DFT results

compound  space group  method  result
tetragonal La<sub>2</sub>AgGa<sub>4</sub>Al<sub>3</sub>  P-4m2, no. 115  DFT (r2SCAN)  distance between the nearest gallium and aluminum atoms 2.49 Å; distance between the nearest silver and gallium atoms 2.64 Å; distance between the nearest lanthanum and aluminum atoms 3.34 Å
tetragonal Nb<sub>3</sub>Pd<sub>2</sub>Cu  P4/mmm, no. 123  DFT (r2SCAN)  reflectance (λ = 450 nm) 49 %; reflectance (λ = 550 nm) 60 %; reflectance (λ = 633 nm) 68 %; reflectance (λ = 650 nm) 69 %
trigonal MnNi<sub>3</sub>Al<sub>2</sub>  P-3m1, no. 164  DFT (r2SCAN)  cell volume per atom 11.9 A^3/atom
Cs2Rb3LiI6  C2/m  r2SCAN+rVV10  E<sub>form</sub> -1.62 eV/atom
rhombohedral Ca<sub>2</sub>Pd<sub>3</sub>Sn  R-3m, no. 166  DFT (r2SCAN)  E<sub>form</sub> -0.81 eV/atom
rhombohedral Na<sub>3</sub>PtIn<sub>3</sub>O<sub>8</sub>  R-3m, no. 166  hybrid DFT (HSE06)  theoretical min. direct gap 3.53 eV; theoretical band gap in the presence of spin-orbit coupling 3.34 eV; theoretical spin-orbit-corrected direct band-gap energy 3.34 eV
monoclinic C<sub>18</sub>H<sub>32</sub>CdN<sub>6</sub>O<sub>8</sub>  C2, no. 5  r2SCAN+rVV10  m<sub>h</sub>* along b 8.2 m₀; effective mass of holes at 8° to the c-axis 8.2 m₀
monoclinic Y<sub>2</sub>Pt<sub>2</sub>BiSb  Pm, no. 6  DFT (r2SCAN)  4d orbital population per Y atom (occupied states) 2.1; occupied Y 4d band center relative to the Fermi level -3.07 eV; 5d orbital population per Pt atom (occupied states) 9.0; occupied Pt 5d band center relative to the Fermi level -3.87 eV; 6s orbital population per Bi atom (occupied states) 1.7; occupied Bi 6s band center relative to the Fermi level -11.82 eV